Simulation summary

Cd1 Hf4 In2 (Cmmm) by r2SCAN meta-GGA => E_f -0.2 eV per atom
BeClF (P212121) by r2SCAN meta-GGA => E_f -2.6 eV per atom
K1 Mo1 S2 (P-1) by r2SCAN meta-GGA => E_f -1.0 eV per atom
Sn1 Sr1 Zn1 (P-6m2) by r2SCAN meta-GGA => E_f -0.6 eV per atom
Al1 Be2 Cu1 Se4 (P222_1) by HSE06 hybrid DFT => E_f -0.8 eV per atom
Ni3 P3 Sr1 (Pm-3n) by r2SCAN meta-GGA => E_f -0.7 eV per atom
RbCr5Se8 (P2/m) by r2SCAN meta-GGA => E_f -0.9 eV per atom
Cl4 Na1 Y1 (P2/c) by DFT (PBE) => E_f -2.2 eV per atom